Simulation summary

Task: estimate the r²SCAN molecular dynamics result for the recoil ejection of Ga from the surface of reconstructed bare β-Ga<sub>2</sub>O<sub>3</sub>(010) (one trajectory, Ga atom with 4 Ga-O bonds to the surface, 0.29 Å down from the highest atom, given 15.52 eV at 25° from the outward surface normal, random unshadowed azimuth, cell area 1.37 nm², T = 0 K).
Answer: magnetization integrated over the atomic spheres of the Ga at 82.35 fs 0.01 Bohr magnetons, magnetization integrated over the atomic spheres of the Ga at 99.75 fs 0.01 Bohr magnetons, magnetization integrated over the atomic spheres of the Ga at 118.31 fs 0.03 Bohr magnetons and magnetization integrated over the atomic spheres of the Ga at 137.75 fs 0.10 Bohr magnetons